Q: What does hybrid DFT (HSE06) give for the (001) surface of Sr2Pd in Pnma (4.8 Å film)?
A: The work function φ is 2.29 eV.

Q: What does r2SCAN+rVV10 give for Sc2PtNiZn4 in Amm2?
A: The formation energy is -0.55 eV per atom.

Q: What does DFT (r2SCAN) give for a (100) slab of tetragonal TiSiSb in P4/nmm, No. 129 (9.0 Å film)?
A: The average nearest-neighbor distance is 2.647 Å, the z<sub>max</sub> − z<sub>min</sub> of the slab's atomic positions is 7.528 Å and the shortest nearest-neighbor distance is 2.471 Å.

Task: estimate the HSE06+D3 result for a sheet of rhombohedral ZnTe in R-3m, No. 166 (1 layer).
Answer: cleaving energy 0.21 J m-2